DFT results

## gas-phase dissociation ZrCp(NH2)3⁻ → Zr(NH2)3⁻ + Cp
ωB97M-V//ωB97X-D3(BJ) results
remark: not checked against measurements; more diffuse functions might bind the anion more; the ion is at best metastable
fragmentation energy at 0 K: 3.64 eV

## Ir (iridium) (space group Fm-3m, no. 225), freestanding 1.09-nm-thick (110)-oriented thin film, 8 atomic layers thick, top surface covered by an ordered nitrogen overlayer at 9.5 atoms nm⁻²
PBEsol on rescaled r2SCAN geometries results
remark: not checked against measurements
nitrogen adsorption energy ΔE_ads per adatom (referenced to ½ N2, negative if favorable, without zero-point correction): 0.31 eV

## Si27C18O45H54 model of organosilicate glass (SiCOH) with a methyl-to-silicon ratio of 2:3, reaction Si-O + CH3OH → Si-OCH3 + H-O of one molecule with one Si-O bond, averaged over 3 representative bonds
r2SCAN+rVV10 results
remark: this method missed its lab check on reaction energies; the glass is a bond-switching model
reaction energy relative to the gas-phase molecule and the pristine glass (negative = exothermic): 0.07 eV

## one Bi atom on a perfect, vacancy-free 1T-PtSe2 ML sheet (freestanding), as adsorbed, periodic sheet model with 48 atoms
r2SCAN+rVV10 results
HOMO energy referenced to vacuum at the atom-bearing face: -5.07 eV
lowest unoccupied eigenvalue aligned to the electrostatic vacuum potential on the atom's side: -4.57 eV